Computed values

Compound, Space group, System, Functional, Result
tetragonal ZnCd3Se4, "I-42m, no. 121", "two-dimensional (2D) nanosheet, number of layers: 3", PBE+D3(BJ), average electron effective mass 0.18 m_e
YSbI6, R3, -, r²SCAN+D3(BJ), cell volume per atom 42.4 Å3/atom